Calculated properties

Within DFT-PBEsol, the band of the Al-O stretch of OH bonded to Al and In (one mode per cell) at the reacting site before the step O-AlCl2* + H2O → O-AlCl(OH)* + HCl (earlier: AlCl3 monomer binds at O-H and loses Cl as HCl) on amorphous InGaZnO4 surface with 6.9 OH groups per nm² (1.2 nm² supercell) (remark: not checked against measurements; one small patch, and a learned potential made the glass; rough, from few k-points) is found to have an infrared intensity (per cell, summed over both in-plane directions) of 160 km/mol. The band of the O-H stretch of weakly hydrogen-bonded OH bonded to Si (the higher in wavenumber of 2 such; one mode per cell) at the reacting site before the step O-HfI3* + H2O → O-HfI2(OH)* + HI (earlier: HfI4 binds at O-H and loses I as HI) on α-cristobalite SiO2(101) with 4.9 single silanols per nm² (1.6 nm² cell) was studied in DFT-PBEsol (remark: not checked against measurements), where its infrared intensity (per cell, field normal to the surface) equals 1.2 km/mol. Within DFT-PBEsol, the band of the bend of OH bonded to two Hf (mixed with the skeletal bend at Mo bonded to five F and two O; symmetric Mo-F stretch of F bonded to Hf and Mo; the lower in wavenumber of 2 such; one mode per cell) at the reacting site before the step O-MoF5* + H2O → O-MoF4(OH)* + HF (earlier: MoF6 binds at O-H and loses F as HF) on hydroxylated monoclinic HfO2(-111), with 2.3 terminal OH and 2.3 bridging OH per nm² (1.3 nm² cell) (remark: not checked against measurements; other bonds also changed, which the equation doesn't show; less sure, as it couples to atoms that were held; rough, from few k-points) is found to have an infrared intensity (per cell, summed over both in-plane directions) of 10 km/mol. Within rev-vdW-DF2, the band of the rock of SnH3 bonded to Ge (2 modes per cell) at the reacting site after the step SnH4(g) → SnH3* + H* (at neighbouring atoms of two dimers in one row (bare Ge and bare Ge)) on clean Si(001)-2×1 (2.4 nm² cell) (remark: not checked against measurements; the product may have lower forms) is found to have an infrared intensity (per cell, field normal to the surface) of 0.9 km/mol. Within DFT-PBEsol, the band of the antisymmetric C-H stretch of CH3 bonded to C (2 modes per cell) at the reacting site after the step Pt(MeCp)Me3 → Pt(MeCp)Me2* + Me* on Ru(0001) surface with a (2×2) overlayer of O in hcp hollows at 0.25 ML coverage (1.0 nm² supercell) (remark: not checked against measurements; the product may have lower forms) is found to have an infrared intensity (per cell, field normal to the surface) of 0.8 km/mol. The band of the Si-O stretch of O bonded to two Al and Si (one mode per cell) at the reacting site after the step O-H* + SiPh(OMe)3 → O-SiPh(OMe)2* + MeOH on hydroxyl-covered (0001) face of alpha-Al2O3 with 15.3 bridged OH groups/nm² (1.4 nm² supercell) was studied in DFT-PBEsol (remark: not checked against measurements; the product may have lower forms), where its infrared intensity (per cell, field normal to the surface) equals 150 km/mol. The band of the bend of CH bonded to three Si (2 modes per cell) at the reacting site after the step SiH4(g) → SiH3* + H* (at an atom of a step's edge and the lower terrace's nearest (bare Si and bare C); with very narrow terraces) on otherwise H-covered 4H-SiC(000-1) with bilayer steps (2.6 nm² cell) was studied in r2SCAN+rVV10 (remark: not checked against measurements; the product may have lower forms), where its infrared intensity (per cell, field normal to the surface) equals 0.7 km/mol. The band of the rock of CH2 bonded to C and N (mixed with the rock of CH3 bonded to C; the lower in wavenumber of 2 such; one mode per cell) at the reacting site before the step N-Hf(NH2)(NEtMe)2* + NH3 → N-Hf(NH2)2(NEtMe)* + HNEtMe (earlier: Hf(NEtMe)4 binds at N-H and loses NEtMe as HNEtMe, then NH3 replaces the grafted group's NEtMe with NH2, releasing HNEtMe) on β-Si3N4(0001) with surface densities of 6.0 nm⁻² for NH2 and 6.0 nm⁻² for NH (1.5 nm² supercell) was studied in DFT-PBEsol (remark: not checked against measurements), where its infrared intensity (per cell, field normal to the surface) equals 0.0 km/mol. Within rev-vdW-DF2, the band of the skeletal bend at C bonded to two C, Co and N (mixed with the skeletal bend at CH bonded to two C and Co; the 2nd highest in wavenumber of 3 such; one mode per cell) at the reacting site after the step aniline → NHPh* + H* (aniline dissociates at a bond to H) on bare Co(0001) (0.8 nm² cell) (remark: not checked against measurements; the product may have lower forms) is found to have an infrared intensity (per cell, field normal to the surface) of 0.4 km/mol.